## amorphous indium gallium zinc oxide with an atomic ratio of In:Ga:Zn = 3:1:2, O atom (bonded to 2 In, 1 Ga and 1 Zn; 2.53 Å from the defect) at an O vacancy holding one H (charge +1; as H on metal; the missing O was bonded to 3 In and 1 Ga; nearest metals Ga at 1.9 Å, In at 2.2 Å, In at 2.3 Å, In at 2.7 Å and Zn at 3.0 Å)
LAK on r2SCAN geometries results
remark: such values missed their lab check; a learned potential made the glass
quadrupole coupling C_Q of ¹⁷O: 4.09 MHz

## amorphous indium-zinc oxide (1:2 In:Zn), O atom (bonded to 2 In and 2 Zn at 1.95 to 2.28 Å), melt-quench model no. 7, without defects
r2SCAN results
remark: such values missed their lab check; a learned potential made the glass; the sign means little, as η is near 1
quadrupole coupling C_Q of ¹⁷O: -3.01 MHz
field-gradient asymmetry η: 0.91

## amorphous indium gallium zinc oxide with an atomic ratio of In:Ga:Zn = 3:1:1, O atom (bonded to 3 In and 1 Ga; 2.88 Å from the defect) at an O vacancy with one H 4.0 Å away (charge -1; as H on metal; the missing O was bonded to 2 In and 2 Zn; the metals nearest to the vacant site are Ga at 1.6 Å, In at 1.6 Å, Zn at 2.1 Å, Ga at 3.2 Å and Zn at 3.4 Å)
r2SCAN results
remark: such values missed their lab check; a learned potential made the glass; it may ionize in a larger cell; metals trap two of the electrons, and in HSE06 such forms are almost never as stable as charge +1
quadrupole coupling C_Q of ¹⁷O: -1.83 MHz
field-gradient asymmetry η: 0.75

## amorphous indium-gallium oxide (3:1 In:Ga), O atom (bonded to 3 In and 1 Ga; 3.58 Å from the defect) at an O vacancy holding one H (charge -1; as H on metal; the missing O was bonded to 3 In and 1 Ga; nearest metals In at 1.9 Å, In at 2.0 Å, Ga at 2.1 Å, In at 2.7 Å and Ga at 3.7 Å)
r2SCAN results
remark: such values missed their lab check; a learned potential made the glass; it may ionize in a larger cell; metals trap two of the electrons, and in HSE06 such forms are almost never as stable as charge +1
quadrupole coupling C_Q of ¹⁷O: 1.61 MHz
field-gradient asymmetry η: 0.29

## amorphous indium gallium zinc oxide with an atomic ratio of In:Ga:Zn = 2:3:1, O atom (bonded to 2 Ga and 1 Zn; to 2 Ga without the defect; 3.18 Å from the defect) at an O vacancy (charge 0; the missing O was bonded to 2 In, 1 Ga and 1 Zn; nearest metals In at 1.9 Å, Ga at 2.2 Å, Zn at 2.4 Å, In at 2.8 Å and Ga at 3.5 Å)
HSE06 on r2SCAN geometries results
remark: such values missed their lab check; a learned potential made the glass
quadrupole coupling C_Q of ¹⁷O: -5.54 MHz

## amorphous indium gallium zinc oxide with an atomic ratio of In:Ga:Zn = 3:2:1, O atom (bonded to 2 In and 2 Zn at 1.93 to 2.29 Å) (the lower in coupling of 2 such), melt-quench model no. 7, without defects
HSE06 on r2SCAN geometries results
remark: such values missed their lab check; a learned potential made the glass; the sign means little, as η is near 1
quadrupole coupling C_Q of ¹⁷O: -2.65 MHz

## amorphous indium gallium zinc oxide with an atomic ratio of In:Ga:Zn = 2:1:1, O atom (bonded to 1 In, 1 Ga and 1 Zn; 3.08 Å from the defect) at an O vacancy (charge +2; the missing O was bonded to 2 In, 1 Ga and 1 Zn; nearest metals In at 2.1 Å, Ga at 2.4 Å, In at 2.7 Å, Zn at 2.7 Å and In at 3.5 Å)
HSE06 on r2SCAN geometries results
remark: such values missed their lab check; a learned potential made the glass
quadrupole coupling C_Q of ¹⁷O: 5.24 MHz

## amorphous In-Ga oxide (In:Ga = 1:5), O atom (bonded to 3 Ga; 3.08 Å from the defect) at an O vacancy with two H 4.2 and 7.2 Å away (charge +2; as one H on metal and a hydroxyl; the missing O was bonded to 3 Ga; the metals nearest to the vacant site are Ga at 1.9 Å, Ga at 2.2 Å, Ga at 2.3 Å, Ga at 3.0 Å and Ga at 3.0 Å)
LAK on r2SCAN geometries results
remark: such values missed their lab check; a learned potential made the glass
quadrupole coupling C_Q of ¹⁷O: 5.99 MHz

## amorphous indium-zinc oxide (1:3 In:Zn), O atom (bonded to 1 In and 3 Zn at 1.96 to 2.16 Å), melt-quench model no. 6, without defects
HSE06 on r2SCAN geometries results
remark: such values missed their lab check; a learned potential made the glass
quadrupole coupling C_Q of ¹⁷O: 2.99 MHz

## amorphous gallium-zinc oxide (2:1 Ga:Zn), O atom (bonded to 2 Ga and 1 Zn; 2.95 Å from the defect) at an O vacancy holding one H (charge +1; as H on metal; the missing O was bonded to 2 Ga and 2 Zn; nearest metals Zn at 1.9 Å, Ga at 1.9 Å, Zn at 2.4 Å, Ga at 2.4 Å and Zn at 3.4 Å)
HSE06 on r2SCAN geometries results
remark: such values missed their lab check; a learned potential made the glass
quadrupole coupling C_Q of ¹⁷O: -5.37 MHz

## amorphous In-Zn oxide (In:Zn = 1:5), O atom (bonded to 1 In and 2 Zn at 1.94 to 2.14 Å), defect-free, quenched sample 5
r2SCAN results
remark: such values missed their lab check; a learned potential made the glass
quadrupole coupling C_Q of ¹⁷O: 3.92 MHz
field-gradient asymmetry η: 0.30

## amorphous indium gallium zinc oxide with an atomic ratio of In:Ga:Zn = 10:1:1, O atom (bonded to 3 In and 1 Zn at 1.95 to 2.50 Å), melt-quench model no. 6, without defects
r2SCAN results
remark: such values missed their lab check; a learned potential made the glass
quadrupole coupling C_Q of ¹⁷O: 4.24 MHz
field-gradient asymmetry η: 0.43

## amorphous In-Ga oxide (In:Ga = 1:2), O atom (bonded to 3 In and 1 Ga; 3.74 Å from the defect) at interstitial H (charge -1; as H on metal; nearest metals Ga at 1.5 Å, Ga at 1.9 Å, Ga at 2.8 Å, In at 3.0 Å and Ga at 3.1 Å)
r2SCAN results
remark: such values missed their lab check; a learned potential made the glass; usually not the lowest form at this charge
quadrupole coupling C_Q of ¹⁷O: 1.32 MHz
field-gradient asymmetry η: 0.87

## amorphous indium-gallium oxide (2:1 In:Ga), O atom (bonded to 3 In and 1 Ga; 2.64 Å from the defect) at an O vacancy holding two H (charge +2; as one H on metal and a hydroxyl; the missing O was bonded to 1 In and 2 Ga; nearest metals Ga at 2.0 Å, Ga at 2.1 Å, In at 2.4 Å, In at 3.0 Å and Ga at 3.7 Å)
r2SCAN results
remark: such values missed their lab check; a learned potential made the glass; the sign means little, as η is near 1
quadrupole coupling C_Q of ¹⁷O: 1.76 MHz
field-gradient asymmetry η: 0.90

## amorphous-phase InGaZnO<sub>4</sub>, O atom (bonded to 2 Ga and 1 Zn; 3.71 Å from the defect) at an O vacancy holding one H (charge -1; as H on metal; the missing O was bonded to 2 Ga and 1 Zn; nearest metals Ga at 1.5 Å, Ga at 1.5 Å, Zn at 2.0 Å, Zn at 3.8 Å and In at 3.8 Å)
r2SCAN results
remark: such values missed their lab check; a learned potential made the glass; metals trap two of the electrons, and in HSE06 such forms are almost never as stable as charge +1
quadrupole coupling C_Q of ¹⁷O: 4.83 MHz
field-gradient asymmetry η: 0.38

## amorphous indium gallium zinc oxide with an atomic ratio of In:Ga:Zn = 5:1:6, O atom (bonded to 2 In and 2 Zn; to 2 In and 1 Zn without the defect; 2.79 Å from the defect) at an O vacancy (charge 0; the missing O was bonded to 2 In and 2 Zn; nearest metals In at 1.7 Å, Zn at 1.7 Å, In at 2.4 Å, Zn at 2.7 Å and Zn at 3.1 Å)
HSE06 on r2SCAN geometries results
remark: such values missed their lab check; a learned potential made the glass
quadrupole coupling C_Q of ¹⁷O: 4.51 MHz

## amorphous indium gallium zinc oxide with an atomic ratio of In:Ga:Zn = 1:2:1, O atom (bonded to 3 Ga and 1 Zn; to 3 Ga without the defect; 3.24 Å from the defect) at an O vacancy (charge 0; the missing O was bonded to 1 In and 2 Ga; nearest metals Ga at 1.6 Å, In at 1.9 Å, Ga at 2.4 Å, Zn at 2.8 Å and In at 3.6 Å)
HSE06 on r2SCAN geometries results
remark: such values missed their lab check; a learned potential made the glass
quadrupole coupling C_Q of ¹⁷O: 4.92 MHz

## amorphous In-Zn oxide (In:Zn = 1:1), O atom (bonded to 4 In; 2.95 Å from the defect) at an O vacancy holding two H (charge +2; as one H on metal and a hydroxyl; the missing O was bonded to 2 In and 2 Zn; nearest metals Zn at 1.9 Å, In at 2.1 Å, Zn at 2.6 Å, In at 3.0 Å and In at 3.6 Å)
r2SCAN results
remark: such values missed their lab check; a learned potential made the glass; the sign means little, as η is near 1
quadrupole coupling C_Q of ¹⁷O: -1.96 MHz
field-gradient asymmetry η: 0.98

## amorphous Ga-Zn oxide (Ga:Zn = 5:1), O atom (bonded to 2 Ga and 1 Zn; 3.08 Å from the defect) at an O vacancy (charge +2; the missing O was bonded to 3 Ga and 1 Zn; nearest metals Ga at 1.9 Å, Ga at 2.3 Å, Zn at 2.5 Å, Ga at 2.8 Å and Ga at 3.0 Å)
HSE06 on r2SCAN geometries results
remark: such values missed their lab check; a learned potential made the glass; includes a lasting rearrangement of the glass
quadrupole coupling C_Q of ¹⁷O: 5.03 MHz

## amorphous indium-zinc oxide (2:1 In:Zn), O atom (bonded to 2 In and 2 Zn; 3.85 Å from the defect) at interstitial H (charge +1; as a hydroxyl; nearest metals Zn at 2.4 Å, In at 2.6 Å, In at 2.7 Å, In at 2.7 Å and Zn at 3.0 Å)
LAK on r2SCAN geometries results
remark: such values missed their lab check; a learned potential made the glass; includes a lasting rearrangement of the glass
quadrupole coupling C_Q of ¹⁷O: -2.92 MHz

## amorphous indium gallium zinc oxide with an atomic ratio of In:Ga:Zn = 2:1:3, O atom (bonded to 1 In and 2 Ga; 3.01 Å from the defect) at interstitial H (charge +1; as a hydroxyl; nearest metals Zn at 2.6 Å, Ga at 2.8 Å, In at 2.8 Å, In at 2.8 Å and Ga at 2.9 Å)
r2SCAN results
remark: such values missed their lab check; a learned potential made the glass; includes a lasting rearrangement of the glass
quadrupole coupling C_Q of ¹⁷O: 4.47 MHz
field-gradient asymmetry η: 0.68

## amorphous In-Zn oxide (In:Zn = 5:1), O atom (bonded to 4 In; 2.85 Å from the defect) at an O vacancy holding one H (charge +1; as H on metal; the missing O was bonded to 2 In and 1 Zn; nearest metals Zn at 1.9 Å, In at 2.2 Å, In at 2.6 Å, Zn at 2.7 Å and In at 3.3 Å)
r2SCAN results
remark: such values missed their lab check; a learned potential made the glass; includes a lasting rearrangement of the glass
quadrupole coupling C_Q of ¹⁷O: 4.07 MHz
field-gradient asymmetry η: 0.55

## amorphous Ga-Zn oxide (Ga:Zn = 1:2), O atom (bonded to 4 Zn; 2.74 Å from the defect) at interstitial H (charge -1; as a hydroxyl; nearest metals Zn at 2.4 Å, Zn at 2.4 Å, Zn at 2.4 Å, Zn at 2.7 Å and Ga at 2.9 Å)
LAK on r2SCAN geometries results
remark: such values missed their lab check; a learned potential made the glass; it may ionize in a larger cell; metals trap two of the electrons, and in HSE06 such forms are almost never as stable as charge +1; includes a lasting rearrangement of the glass
quadrupole coupling C_Q of ¹⁷O: 4.26 MHz

## amorphous indium gallium zinc oxide with an atomic ratio of In:Ga:Zn = 4:2:3, O atom (bonded to 2 Ga and 1 Zn; 3.30 Å from the defect) at an O vacancy holding one H (charge -1; as H on metal; the missing O was bonded to 1 In, 1 Ga and 1 Zn; nearest metals Ga at 1.8 Å, Zn at 2.5 Å, In at 2.6 Å, Zn at 3.0 Å and In at 3.5 Å)
r2SCAN results
remark: such values missed their lab check; a learned potential made the glass; it may ionize in a larger cell; metals trap two of the electrons, and in HSE06 such forms are almost never as stable as charge +1
quadrupole coupling C_Q of ¹⁷O: 4.49 MHz
field-gradient asymmetry η: 0.37